Simulation summary

[RPBE//rev-vdW-DF2] *CH3NCNCH2 → *CH3NCN + *CH2 on the Si-terminated (111) facet of CoSi2 (remark: not checked against measurements): reaction energy with each species adsorbed separately = -0.14 eV
[rev-vdW-DF2] splitting of chemisorbed MoO2Br into adsorbed MoO2 and a bromine adatom on Si-terminated Mo3Si(110) (remark: this method puts whole depositions too far uphill): reaction energy with each species adsorbed separately = -0.12 eV